DFT results

- amorphous zirconium silicon oxide (Si/(Zr+Si) = 0.43): r2SCAN with HSE06's shift (remark: a learned potential made the glass) computed Tauc gap 5.425 eV, refractive index at 633 nm 1.874
- a-Zr-Y-O-N (cation ratio Zr:Y = 57:43, N/(N+O) = 0.16): r2SCAN with HSE06's shift (remark: a learned potential made the glass) computed Tauc gap 3.725 eV, refractive index at 633 nm 2.239